{"formula": "SrAuZn2Ge", "sg": "#107", "case": "lattice fixed to that of CaAuZn2Ge", "xc": "PBEsol", "electronic density of states near the Fermi level (within about 0.2 eV) [states/eV per atom]": 0.301, "Drude plasma energy ħω_p averaged over directions [eV]": 5.525, "in-plane Drude plasma frequency [eV]": 4.946, "Drude plasma energy ħω_p along the c axis [eV]": 6.532, "direction-averaged resistivity scaling figure of merit (ρ0λ) [10⁻¹⁶ Ω m²]": 14.69, "resistivity–mean free path product in the basal plane [10⁻¹⁶ Ω m²]": 16.48}
{"formula": "InZrAg", "sg": "P63/mmc", "xc": "HSE06", "electronic density of states near the Fermi level (within about 0.2 eV) [states/eV per atom]": 0.576, "modulus of rigidity (Hill average) [GPa]": 54.48, "VRH-averaged elastic modulus E [GPa]": 138.7, "elastic stiffness coefficient c11 [GPa]": 195.8, "elastic stiffness coefficient c12 [GPa]": 71.17, "elastic stiffness coefficient c13 [GPa]": 59.93}
{"formula": "K2NiF4-type Sr2VO4", "case": "+1% biaxial strain parallel to (001)", "xc": "optB88-vdW", "electronic density of states near the Fermi level (within about 0.2 eV) [states/eV per atom]": 0.356, "spin polarization near the Fermi level [%]": 83.87, "largest atomic spin magnetic moment [μ_B]": 0.726}
{"formula": "Ge4PbC3", "sg": "#156", "case": "lattice fixed to that of Ge4SnC3", "xc": "PBEsol", "remark": "doubtful", "electronic density of states near the Fermi level (within about 0.2 eV) [states/eV per atom]": 0.218}
{"formula": "Sc3Ru2Zn", "sg": "#123", "xc": "HISS", "electronic density of states near the Fermi level (within about 0.2 eV) [states/eV per atom]": 0.524}
{"formula": "PdSbAs", "sg": "#31", "case": "+1.6% biaxial strain parallel to (001)", "xc": "r2SCAN-L", "electronic density of states near the Fermi level (within about 0.2 eV) [states/eV per atom]": 0.402, "ΔE vs. the undeformed cell [meV atom⁻¹]": 5.930, "average in-plane normal stress (+ tensile, − compressive) [GPa]": 2.712}
{"formula": "HfNbTi2C4", "sg": "#25", "xc": "HSE06", "electronic density of states near the Fermi level (within about 0.2 eV) [states/eV per atom]": 0.170}
{"formula": "InSnSb", "sg": "P3m1", "case": "+1.5% uniaxial strain along [0001], other dimensions held", "xc": "HSE06", "electronic density of states near the Fermi level (within about 0.2 eV) [states/eV per atom]": 0.311, "mean magnitude of the group velocity on the Fermi surface [10⁵ m/s]": 10.30}
{"formula": "PdNi2Al", "sg": "#123", "xc": "LDA", "electronic density of states near the Fermi level (within about 0.2 eV) [states/eV per atom]": 1.054, "mean magnitude of the group velocity on the Fermi surface [10⁵ m/s]": 2.380, "spin polarization near the Fermi level [%]": -21.72, "largest atomic spin magnetic moment [μ_B]": 0.215}
{"formula": "LaYAuGe", "sg": "#38", "case": "lattice fixed to that of LaYRhGe", "xc": "r²SCAN", "electronic density of states near the Fermi level (within about 0.2 eV) [states/eV per atom]": 0.619, "mean magnitude of the group velocity on the Fermi surface [10⁵ m/s]": 3.478, "Drude plasma energy ħω_p averaged over directions [eV]": 3.150, "direction-averaged resistivity scaling figure of merit (ρ0λ) [10⁻¹⁶ Ω m²]": 19.73}
{"formula": "Zn3Ag", "sg": "#187", "case": "lattice fixed to that of Au3Ag", "xc": "r2SCAN+rVV10", "remark": "doubtful", "electronic density of states near the Fermi level (within about 0.2 eV) [states/eV per atom]": 0.324, "mean magnitude of the group velocity on the Fermi surface [10⁵ m/s]": 9.660}
{"formula": "CaLaPt", "sg": "#63", "xc": "r2SCAN+rVV10", "electronic density of states near the Fermi level (within about 0.2 eV) [states/eV per atom]": 0.786}
{"formula": "Mg4IrPtSi2", "sg": "#187", "case": "lattice fixed to that of Mg4IrPtAl2", "xc": "LDA", "electronic density of states near the Fermi level (within about 0.2 eV) [states/eV per atom]": 0.163}
{"formula": "Pb4CoCuAg2N2", "sg": "I4/mmm", "xc": "LDA", "electronic density of states near the Fermi level (within about 0.2 eV) [states/eV per atom]": 0.472}
{"formula": "In2Al2PSb3", "sg": "#160", "case": "-3% biaxial strain parallel to (0001)", "xc": "PBEsol", "electronic density of states near the Fermi level (within about 0.2 eV) [states/eV per atom]": 0.095, "ΔE vs. the undeformed cell [meV atom⁻¹]": 17.96, "average in-plane normal stress (+ tensile, − compressive) [GPa]": -3.344}
{"formula": "Heusler MnNi2Sb", "sg": "Fm-3m", "xc": "LDA (VWN)", "electronic density of states near the Fermi level (within about 0.2 eV) [states/eV per atom]": 0.586, "mean magnitude of the group velocity on the Fermi surface [10⁵ m/s]": 4.343, "spin polarization near the Fermi level [%]": -9.81, "largest atomic spin magnetic moment [μ_B]": 3.470}